Computed values

NiSi(010) (clean surface, Pnma indexing, b = shortest axis), surface Si atom (bonded to 4 Ni and Si, and to O of the adsorbate; level with the adsorbate-free surface's top heavy atom) beside intact adsorbed EtOH, surface coverage 0.89 nm⁻² by r²SCAN+rVV10 (remark: the thin slab distorts; the surface is metastable, as it has a lower form) => smallest bond length d(Si–Ni) 2.23 Å, max. Si-Ni bond distance 2.41 Å, length of the Si–Si bond 2.45 Å, r(Si_surf–O_ads) 1.85 Å